Simulation summary

r2SCAN meta-GGA gives substitutional hafnium on an ruthenium site in a-Ru37Ta37N26 (unweighted average over sites) (remark: not checked against measurements; a learned potential made the glass; some hops end in hardly any well; some hops differ from the host atom's; only 1 site gave a value; sites were chosen for an easy hop of the host's atom) a ΔQ relative to Ru self-diffusion (ΔE_m − E_b, vacancy mechanism, E_b > 0 for attraction) of -1.43 eV.

RPBE on r²SCAN geometries gives substitutional tin on an ruthenium site in a-Ru50Zr50 (unweighted average over sites) (remark: the same calculation in r2SCAN missed its lab check; a learned potential made the glass; some hops differ from the host atom's; sites were chosen for an easy hop of the host's atom) a ΔQ relative to Ru self-diffusion (ΔE_m − E_b, vacancy mechanism, E_b > 0 for attraction) of -0.23 eV.

PBEsol on r²SCAN geometries gives substitutional germanium on an ruthenium site in a-Ru72B28 (unweighted average over sites) (remark: the same calculation in r2SCAN missed its lab check; a learned potential made the glass; some hops end in hardly any well; some hops don't start from their lowest state; some hops differ from the host atom's; only 2 sites gave a value; sites were chosen for an easy hop of the host's atom) a ΔQ relative to Ru self-diffusion (ΔE_m − E_b, vacancy mechanism, E_b > 0 for attraction) of -0.92 eV.

RPBE on r²SCAN geometries gives substitutional indium on an ruthenium site in a-Ru80P20 (unweighted average over sites) (remark: the same calculation in r2SCAN missed its lab check; a learned potential made the glass; some hops end in hardly any well; only 2 sites gave a value; sites were chosen for an easy hop of the host's atom) a ΔQ relative to Ru self-diffusion (ΔE_m − E_b, vacancy mechanism, E_b > 0 for attraction) of -1.00 eV.

r2SCAN meta-GGA predicts that substitutional germanium on an ruthenium site in a-Ru37Ta37N26 (unweighted average over sites) (remark: not checked against measurements; a learned potential made the glass; some hops end in hardly any well; some hops differ from the host atom's; only 1 site gave a value; sites were chosen for an easy hop of the host's atom) has a ΔQ relative to Ru self-diffusion (ΔE_m − E_b, vacancy mechanism, E_b > 0 for attraction) of -0.60 eV.